Computed values

At the N12 level, NbAsP (C2/m, #12) (shear strain of +3.6% between the [001] and [010] directions) shows an energy relative to the unstrained cell of 7.866 meV/atom and a shear stress of 4.327 GPa.
Experimentally, unstrained MnAl (τ, P4/mmm) has an ordered moment of 1.94 μB (for Mn). According to optPBE-vdW, MnAl (Pm-3m, #221) ((110) in-plane biaxial strain of -1.6%) has a density of states within about 0.2 eV of the Fermi level of 1.060 states/eV per atom, a mean Fermi velocity of 2.585 10⁵ m/s, a spin polarisation near the Fermi level of -82.69 %, a largest spin moment on one atom of 1.834 μB and a mean in-plane stress, positive in tension of -4.528 GPa.
According to r2SCAN+D3(BJ), InTaO4 (C2/m, #12) (remark: doubtful: it includes the strain energy of another functional's geometry) has an energy of formation of -2.58 eV per atom.
At the DFT (PBEsol) level, NbZrCN (Pmm2, #25) shows a resistivity at 300 K of 25.4 μΩ cm.
According to r2SCAN meta-GGA, Mg3Zn4O7 (R3m, #160) (remark: without LO-TO splitting) has a top optical phonon of 671 cm⁻¹.
At the GLLB-SC level, tetragonal SiS2 ((100) in-plane biaxial strain of -0.8%) shows a computed smallest direct gap of 5.325 eV.
At the HISS level, Nb4Mn (I4/m, #87) ((001) in-plane biaxial strain of +3%) shows a lowest optical phonon at the zone centre (negative if imaginary) of 151.4 cm⁻¹.
According to DFT (PBEsol), LaZrPd2Sb2 (P-3m1) has a lattice constant a of 4.557 Å, a lattice constant c of 7.291 Å, a density of 8.695 g/cm³ and a mean distance to the nearest neighbour of 2.814 Å.
According to r2SCAN+D3(BJ), Zr3S5Se (R3, #146) has a lowest optical phonon at the zone centre (negative if imaginary) of 65.60 cm⁻¹.
At the DFT (PBEsol) level, HfIn2Ga (I-4m2, #119) shows a density of states within about 0.2 eV of the Fermi level of 0.327 states/eV per atom, a mean Fermi velocity of 6.953 10⁵ m/s, a shear modulus (Hill average) of 49.11 GPa, a Young's modulus (Hill average) of 125.4 GPa, an elastic constant C11 of 138.1 GPa and an elastic constant C12 of 93.58 GPa.
According to r2SCAN+D3(BJ)-ATM, CsCa2TaO5 (Immm, #71) (remark: without LO-TO splitting) has a top optical phonon of 731 cm⁻¹.
At the r2SCAN meta-GGA level, Zr3Bi2 (R-3m, #166) shows a density of states within about 0.2 eV of the Fermi level of 0.781 states/eV per atom.